Computed values

Ba2MnSe4 (Fmmm) | PBEsol+DMFT (remark: not the ground state) | largest lasting moment of a d shell in the paramagnet 3.497 μB | largest instantaneous moment of a d shell 3.678 μB
Zn6S2Te3Se (P1), pressurized to 2 GPa | HSE06 | theoretical band gap 2.30 eV
PbIBr2 (C2/m) | r2SCAN+D3(BJ) | formation energy -0.64 eV/atom
Rh2RuAl4 (R3m), +2% biaxial (0001) strain at constant perpendicular cell length | PBEsol | theoretical band gap 0.00 eV
Rb2CdGeTe4 (I-42m), lattice parameters set to Cs2CdGeTe4 values | r2SCAN | electron effective mass 0.45 m_e
SrCa2Ga4 (Immm) | PBEsol | formation energy -0.48 eV/atom
In3Ga2AlP6 (Pm), +4.5% shear, axes [010] and [100] | PBEsol+D3 | theoretical band gap 1.03 eV
VHf2SSe5 (Cm) | HSE06+D3(BJ) | largest spin moment on one atom 1.732 μB